Simulation summary

crystal	space group	system	functional	remark	result
Y2Mn2Ga2B	C2/m	-	MACE-MPA-0 (machine-learned potential)	-	volume per atom 17.8 Å³/atom
Pd3ZnIn2(101) surface	P4/mmm	12.0 Å film	PBEsol	-	electron work function 4.37 eV
ordered In0.5Ga0.5S	I4/mcm	-	r2SCAN-L	-	electronic DOS in a window of about ±0.4 eV centered on the Fermi energy 0.107 states/eV per atom
La3CuSiS7	P63	In substituting for Si, 1 in 4	r2SCAN	-	energy of substitution 1.80 eV
SrSnO3	Imma	W atom occupying a Sn lattice site (WSn), 1 in 6	r2SCAN+D3(BJ)-ATM	doubtful: differences from other cells or methods may come from unequal k-meshes, smearings or other settings	maximum spin magnetic moment on a single atom 1.031 Bohr magnetons
Ag3ZnAl6	P-3m1	-	r2SCAN	-	electronic DOS in a window of about ±0.4 eV centered on the Fermi energy 0.303 states/eV per atom
Fe3S4	P6_3/m	-	PBEsol+DMFT	-	calculated VBM–CBM gap 0.00 eV
Li3Ba2NbN4	C2/c	(001) surface, 9.6 Å film	HSE06	-	calculated VBM–CBM gap 2.35 eV